Formula; Symmetry; Theory; Remark; Energy of mixing from MgGaN and MgGaP in the P4/nmm structure [meV/atom]
Ga4Mg4NP3; I4mm, no. 107; DFT (PBEsol); doubtful: the cell and its end members may not have kept one structure; 66.48